At the r²SCAN ΔSCF on r²SCAN+rVV10 geometries level, a Si atom (in a molecule with no bond to the surface; bonded to 3 O and C) of intact adsorbed Si(nPr)(OMe)3 on trimethylsilylated α-cristobalite SiO₂(101) (2.4 OSiMe3/nm², 2.4 OH/nm²) (coverage 0.61 per nm²) (remark: not checked against measurements; one of several forms of this termination) shows a core-level Si 2p3/2 binding-energy shift (relative to Si bonded to 3 O and C in gaseous Si(nPr)(OMe)3) of -0.29 eV, an initial-state part of the Si 2p3/2 shift (relative to Si bonded to 3 O and C in gaseous Si(nPr)(OMe)3) of 0.45 eV and a final-state (screening) part of the Si 2p3/2 shift (relative to Si bonded to 3 O and C in gaseous Si(nPr)(OMe)3) of -0.74 eV.